First-principles data

Within TASK, near-interface Fe_In in an a-HfO₂/a-In₃GaZn₂O₈ stack (at a depth of 0.7 Å in amorphous In₃GaZn₂O₈ from interface 2, 6-fold coordinated by O) (remark: one site in one model; shallow levels aren't counted; includes a wider rearrangement of the stack) is found to have an equilibrium charge state for EF = E_VBM of a-In₃GaZn₂O₈ of 1 e and a stable charge state at the CBM of amorphous In₃GaZn₂O₈ of 0.00 e.